Simulation summary

formula; space group; method; result
TiNbSn2As2; P4mm; SevenNet-0 (machine-learned potential); "VRH shear modulus G 36.06 GPa; Young's modulus E in the Hill approximation 97.70 GPa; elastic stiffness c11 146.6 GPa; elastic stiffness c12 121.2 GPa; elastic stiffness c13 63.57 GPa; elastic stiffness c33 219.6 GPa"
GaTaO4; C2/m, #12; MACE-MPA-0 (machine-learned potential); average volume per atom 12.9 Å^3/atom